First-principles data

r2SCAN+rVV10 run on native oxide of tungsten, modeled as amorphous WO3 with 4.1 OH per nm², trimethoxy(propyl)silane adsorbed, 1.46 nm² supercell (remark: one patch of a glass that a learned potential made) finished: shortest oxygen–hydrogen distance, from the molecule to the surface = 1.56 Å, net molecular charge in the adsorbed state (Bader partitioning) = 0.10 e
one-shot HSE06 on r2SCAN+rVV10 orbitals and geometries run on unsupported 6-cation-layer HfO2 (100) slab cleaved from the centrosymmetric orthorhombic Pbcn phase, 1 adsorbed HF per face per 30 Å² surface unit cell, indices based on a 4.9 × 5.7 × 5.2 Å unit cell (remark: not checked against measurements; sensitive to the arrangement of H; the k-mesh can miss a band edge) finished: E_vac − E_VBM averaged over both surfaces = 8.97 eV, mean electron affinity of the two faces = 2.59 eV, theoretical bandgap (counting any surface states) = 6.38 eV
PBEsol run on W (Im-3m), stretched along [110], otherwise unconstrained finished: true stress at 1% elongation = 3.94 GPa, true stress at 2.5% elongation = 9.71 GPa, true stress at 5% elongation = 18.5 GPa, true stress at 7.5% elongation = 26.4 GPa, true stress at 10% elongation = 32.5 GPa, true stress at 12.5% elongation = 37.3 GPa
ωB97M(2)//PBE0-D3(BJ) run on gas-phase reaction SbMe2Ph → SbMe2 + Ph (remark: not checked against measurements) finished: bond dissociation enthalpy at 298 K = 300.9 kJ/mol